First-principles data

crystal	symmetry	case	method	result
Fe10BaGe5	P4/m, #83	-	r2SCAN	formation enthalpy -0.07 eV/atom
Au2PdBa2	Cmcm, #63	(010) surface	r2SCAN	surface formation energy 0.31 J/m^2
Bi2Hg2Pt3	R-3m, #166	-	r2SCAN+rVV10	G 26 GPa; E 73 GPa
SnNaN	R3m, #160	-	r2SCAN+rVV10	magnetic moment 0.00 Bohr magnetons per atom